Within r2SCAN+rVV10, an I_S center in wurtzite cadmium monosulfide is found to have a Bader charge of the I atom (defect charge +1) of -0.44 e.

I on S's site in zinc-blende ZnS in F-43m was studied in r²SCAN, where its Bader charge of the I atom (defect charge +1) equals -0.40 e.